At the r2SCAN+rVV10 level, monoclinic CeNa$_2$Sb$_2$Se$_6$ (C2/m) shows an atomic volume of 27.7 Å^3/atom.
According to r2SCAN, Sc14HfNb (Amm2) has an interstitial electron count per f.u. of 1.00.
According to r2SCAN, Cs7Au4F (C2/m) has a density of states at the Fermi level of 0.52 per eV per atom.
At the r2SCAN+U level, NbWO4 (Cmmm) shows a ΔE to next VB (same spin) of 0.28 eV.
At the r2SCAN level, orthorhombic CuZr$_3$ (Imm2) shows a real part of the dielectric function at 633 nm of -3.4 and an ε″(633 nm) of 22.
According to r2SCAN, monoclinic V$_3$Cr$_2$TlS$_8$ (Cm) has an elastic constant C$_{44}$ of 40.2 GPa, an elastic constant C$_{55}$ of 34.5 GPa, an elastic constant C$_{66}$ of 41.1 GPa, an elastic constant C$_{15}$ of 4.2 GPa, an elastic constant C$_{25}$ of 7.7 GPa and an elastic constant C$_{35}$ of 15.0 GPa.
According to r2SCAN, CaSnGe (Cmcm) has a per-atom electron population of the occupied Ge(4p) states of 3.3 and a band center ε_4p − E$_F$ of occupied Ge states of -2.78 eV.
At the HSE06 level, monoclinic Au$_3$AgRb$_2$I$_8$ (C2/c) shows a calculated band gap E$_g$ of 1.15 eV.
According to r2SCAN+U, monoclinic CrRaF$_6$ (C2/m) has a per-atom electron population of the occupied Cr(3d) states of 3.6, a VBM-referenced center of mass of the occupied Cr 3d partial DOS of -3.32 eV, a per-atom electron population of the occupied F(2p) states of 5.6 and a VBM-referenced center of mass of the occupied F 2p partial DOS of -2.99 eV.
According to r2SCAN, tetragonal Zn$_4$Rh$_2$Y (P4$_2$/mnm) has a hyperbolic window width of 0.00 eV and an average interband contribution to Im(ε) in the 800–2500 nm range of 38.
According to r2SCAN, monoclinic SnMg$_2$Ag$_3$S$_6$ (C2/m) has a distance between the nearest tin and sulfur atoms of 2.56 Å, a distance between the nearest silver and sulfur atoms of 2.57 Å and a distance between the nearest magnesium and sulfur atoms of 2.59 Å.
According to r2SCAN, tetragonal Rh$_5$NbSc$_4$ (P4/mmm) has a ⟨q$_{Bader}$⟩(Sc) of 1.56 e, a ⟨q$_{Bader}$⟩(Nb) of 1.16 e and a ⟨q$_{Bader}$⟩(Rh) of -1.48 e.
At the r2SCAN level, tetragonal SnIn$_3$Zn$_4$Ba$_2$ (P$\bar{4}$m2) shows an EFG V$_{zz}$ (Ba) of 3.49 ×10²¹ V/m², an electric field gradient asymmetry η at the barium nucleus of 0.54, a Ba quadrupolar coupling magnitude of 19.9 MHz, a frequency of the uppermost Ba NQR line of 10.4 MHz, an EFG V$_{zz}$ (Sn) of -14.4 ×10²¹ V/m² and an electric field gradient asymmetry η at the tin nucleus of 0.00.
According to r2SCAN, tetragonal GaAu$_3$Ba (I4mm) has a G of 14.0 GPa, a modulus of elasticity in tension of 39.5 GPa, a Poisson's ratio of 0.41, a crystal density of 11.2 g/cm3, a hydrostatic bulk modulus of 69.3 GPa and an elastic anisotropy (universal index) of 2.0.
At the r2SCAN level, tetragonal Ag$_3$ScY$_2$ (P4/mmm) shows a ħω_p (intraband, unscreened) of 4.80 eV, a minimum unscreened ħω_p over polarizations of 4.39 eV, a lowest plasmon excitation energy of 11.34 eV, a Q$_{LSP}$ (−ε′/ε″) at 633 nm of 0.51, a solar absorptance at zero transmittance of 39 % and a visible light transmittance of a 10 nm film of 52 %.
According to r2SCAN, Zr5Al2Sb (I4/mcm) has an EFG V$_{zz}$ (Al) of -1.29 ×10²¹ V/m², an electric field gradient asymmetry η at the aluminum nucleus of 0.55, an Al quadrupolar coupling magnitude of 4.58 MHz, a frequency of the uppermost Al NQR line of 1.30 MHz, an EFG V$_{zz}$ (Sb) of 2.12 ×10²¹ V/m² and an electric field gradient asymmetry η at the antimony nucleus of 0.00.